| formula | symmetry | system | theory | remark | result |
|---|---|---|---|---|---|
| ruthenium (Ru) | #194 | ordered alloy with In substituting for 1 of 16 Ru atoms, neutral Ru$_{15}$In supercell, space group P$\bar{6}$m2, uniaxial tension along [0001], all other stress components relaxed | DFT (r2SCAN) | not checked against measurements; run without spin, though a magnetic state lies lower at the highest stress; earlier instabilities weren't tested; the pure host has one before its peak | ideal tensile strength (first maximum of the true stress) 29.9 GPa; engineering tensile strain at peak stress 12.5 %; change in ideal tensile strength relative to the pure host -34.1 % |
| monoclinic hafnia | - | pair made of carbon replacing oxygen and tantalum replacing hafnium (C$_{O}$–Ta$_{Hf}$), minimum-energy configuration at every charge state | DD-r2SCAN | not checked against measurements | lowest principal elastic dipole moment at charge -1 and E$_{F}$ = E$_{v}$ (positive sign: defect expands the lattice) -0.9 eV; median eigenvalue of P$_{ij}$ for q = -1 and E$_{F}$ = E$_{v}$ (positive = lattice expansion) 2.9 eV; largest elastic dipole eigenvalue at charge -1, Fermi energy at the valence-band maximum (positive if the lattice expands) 6.6 eV |
| β-silicon carbide | - | iron replacing silicon (Fe$_{Si}$), total magnetic moment 3 μB for q = +1 and 4 μB for q = 0 | DFT (r2SCAN) | a lower electronic state was found; such values missed their lab check | emission linewidth at 0 K for electron capture by the +1 charge state 0.36 eV |
| chlorotrimethylsilane on the bare ZrN(100) surface | - | coverage 0.73 per nm², reacted: split into SiC3H9 (on Zr) and Cl (on Zr), 1 Si-Cl bond opened | vdW-DF2 | the same calculation in r2SCAN+rVV10 missed its lab check; other products may be lower | reaction energy for chemisorption from the gas, with reaction at the surface (negative = exothermic) -1.95 eV |
| wurtzite AlN | P63mc | Ti on Al's site next to Zr on Al's site, charge 0, spin 1, about Cs symmetry, nucleus: Al with 4 N at 1.88 to 1.92 Å, 3.0 Å from the atom with the most spin | r2SCAN on HSE06 geometries | the ground state is unsure | ²⁷Al C$_{Q}$ 4.03 MHz; net spin within the atom's Voronoi cell 0.010 electrons |
| 6-atom iridium cluster adsorbed on the α-cristobalite SiO$_{2}$(101) surface bearing 2.4 trimethylsiloxy and 2.4 OH groups per nm² | - | - | r2SCAN+rVV10 | this method missed its lab check; reactions weren't searched for, so a lower one may exist | relative energy of the surface-bond-cleaving geometry versus the lowest-lying intact geometry -1.37 eV |
| amorphous In-Ga-Zn oxide (In:Ga:Zn = 10:1:1) | - | O atom (bonded to 2 In and 1 Ga; 3.66 Å from the defect) at an O vacancy holding one H (charge -1; as H on metal; the missing O was bonded to 4 In; nearest metals In at 2.0 Å, In at 2.5 Å, In at 2.5 Å, Ga at 2.7 Å and In at 3.2 Å) | DFT (r2SCAN) | such values missed their lab check; a learned potential made the glass; it may ionize in a larger cell; metals trap two of the electrons, and in HSE06 such forms are almost never as stable as charge +1; includes a lasting rearrangement of the glass | ¹⁷O QCC (C_Q) 4.54 MHz; EFG tensor asymmetry 0.71 |
| polar Pca2₁ phase of Hf$_{0.5}$Zr$_{0.5}$O$_{2}$ with 3.12 cat.% Ga and 3.12 cat.% P | - | zero external stress, random alloy modelled by one Hf$_{15}$Zr$_{15}$GaPO$_{64}$ SQS | DFT (LDA) | - | one third of the trace of the static dielectric tensor at fixed strain 23.5; κ along the long axis a (static, fixed strain) 20.0; static relative permittivity ε$_{r}$ along the b axis at constant strain 24.9; static dielectric constant along the polar c axis at fixed strain 25.6 |
| trivalent Ge center back-bonded to two Ge atoms and one O atom near the Ge(001)/GeO$_{2}$ interface | - | 0.9 Å into the Ge from interface 1, total charge 0, reaction: among the atoms of Ge-H + HCl, a step that breaks Ge-H and O-H and forms Ge-Cl and H-H | RPBE | one path at one site in one model; a more direct path may be much lower; the products have a lower arrangement; not checked against measurements | reverse barrier 0.19 eV |
| reaction 5 Ti(N(CH3)2)2Cl2(g) + 19 SiH2Cl2(g) → Ti5Si3(s) + 16 SiHCl3(g) + 10 CH3NCH2(g) + 16 H2(g) | - | - | rev-vdW-DF2 | this method missed its lab check, putting depositions too far uphill | electronic energy change of the reaction, ΔE 15.57 eV; Gibbs free energy of reaction at 200 °C and 1 bar partial pressure of each gas 3.53 eV; Gibbs free energy of reaction at 300 °C and 1 bar partial pressure of each gas 1.48 eV; Gibbs free energy of reaction at 400 °C and 1 bar partial pressure of each gas -0.60 eV |
| polar orthorhombic (Pca21) ZrO2 with La on 3.12% of the cation sites and H on 1.56% of the anion sites | - | stress-free, one quasi-random Zr31LaO63H cell, uniform polarization reversal with oxygen crossing the cation planes, through Pbcm | DFT (r2SCAN) | the same calculation in r2SCAN+rVV10 missed its lab check; real films switch at far lower fields | forward intrinsic coercive field (maximum-slope estimate from the switching path) 14.4 MV/cm; E$_{c}$ (intrinsic, max. path slope, backward) 14.4 MV/cm |
| ligand-exchange pathway from CoCl$_{2}$ + SiH$_{2}$Cl$_{2}$ to CoHCl + SiHCl$_{3}$ in the gas phase | - | - | ωB97X-D3(BJ) | - | length of the newly formed Co–H bond in the first product 1.57 Å; Mayer bond order of the new Co-H bond in the first product 0.96; q_Co (Hirshfeld, product 1) 0.47 e; new Si–Cl bond length in the second product 2.03 Å; Mayer's bond order for the new silicon-chlorine bond in the second-listed product 1.22; Hirshfeld charge of the silicon atom in the second product 0.35 e |